DFT-r2SCAN predicts that GaFe4V (space group Cmmm) has an interband ε2 (3 eV) of 23 and an interband ε2 (5 eV) of 7.2.

DFT-r2SCAN gives RuFeSi2 (space group Pmma) an interband ε2 (3 eV) of 17 and an interband ε2 (5 eV) of 7.5.

DFT-r2SCAN predicts that PdCrHf2 (space group P4/mmm) has an interband ε2 (3 eV) of 14 and an interband ε2 (5 eV) of 10.

DFT-r2SCAN predicts that Al4Au2Ca3 (space group C2/m) has an interband ε2 (0.5 eV) of 57, an interband ε2 (0.75 eV) of 37, an interband ε2 (1 eV) of 29, an interband ε2 (1.25 eV) of 26, an interband ε2 (1.5 eV) of 26 and an interband ε2 (2 eV) of 17.

r²SCAN+rVV10 gives BaAg2ScSe4 (space group I222) an interband ε2 (0.5 eV) of 8.6, an interband ε2 (0.75 eV) of 5.8, an interband ε2 (1 eV) of 2.5, an interband ε2 (1.25 eV) of 2.5, an interband ε2 (1.5 eV) of 3.8 and an interband ε2 (2 eV) of 1.7.

DFT-r2SCAN predicts that Ni2ZrP2 (space group P-3m1) has an interband ε2 (0.5 eV) of 50, an interband ε2 (0.75 eV) of 25, an interband ε2 (1 eV) of 17, an interband ε2 (1.25 eV) of 15, an interband ε2 (1.5 eV) of 16 and an interband ε2 (2 eV) of 14.

DFT-r2SCAN predicts that Ni15VGe4 (space group P4/mmm) has an interband ε2 (3 eV) of 12 and an interband ε2 (5 eV) of 7.8.

DFT-r2SCAN predicts that AcAl2 (space group P6/mmm) has an interband ε2 (3 eV) of 17 and an interband ε2 (5 eV) of 5.4.

DFT-r2SCAN predicts that SrNiSn2 (space group Cmcm) has an interband ε2 (0.5 eV) of 42, an interband ε2 (0.75 eV) of 27, an interband ε2 (1 eV) of 19, an interband ε2 (1.25 eV) of 15, an interband ε2 (1.5 eV) of 14 and an interband ε2 (2 eV) of 11.

DFT-r2SCAN predicts that AgAu3InGa (space group P21/m) has an interband ε2 (0.5 eV) of 138, an interband ε2 (0.75 eV) of 77, an interband ε2 (1 eV) of 42, an interband ε2 (1.25 eV) of 31, an interband ε2 (1.5 eV) of 28 and an interband ε2 (2 eV) of 16.

DFT-r2SCAN gives Pt2Ca3Ba2 (space group C2/m) an interband ε2 (0.5 eV) of 47, an interband ε2 (0.75 eV) of 35, an interband ε2 (1 eV) of 28, an interband ε2 (1.25 eV) of 23, an interband ε2 (1.5 eV) of 18 and an interband ε2 (2 eV) of 11.

DFT-r2SCAN predicts that Pd2YbSi2 (space group I4/mmm) has an interband ε2 (3 eV) of 6.3 and an interband ε2 (5 eV) of 7.0.